DFT results

## diamond-cubic Ge (Fd-3m), Mn on Ge's site
HSE06 results
Mn–Ge nearest-neighbour bond length for charge 0: 2.47 angstrom
manganese displacement from the lattice site in the 0 charge state: 0.07 angstrom
Mn–Ge nearest-neighbour bond length for charge -1: 2.45 angstrom
manganese displacement from the lattice site in the -1 charge state: 0.09 angstrom
Mn–Ge nearest-neighbour bond length for charge -2: 2.42 angstrom
manganese displacement from the lattice site in the -2 charge state: 0.13 angstrom

## zinc-blende Ge0.5Si0.5, Mn atom occupying a Si lattice site (MnSi)
HSE06 results
Mn–Ge nearest-neighbour bond length for charge 0: 2.47 angstrom
manganese displacement from the lattice site in the 0 charge state: 0.06 angstrom
Mn–Ge nearest-neighbour bond length for charge -1: 2.44 angstrom
manganese displacement from the lattice site in the -1 charge state: 0.07 angstrom
Mn–Ge nearest-neighbour bond length for charge -2: 2.42 angstrom
manganese displacement from the lattice site in the -2 charge state: 0.11 angstrom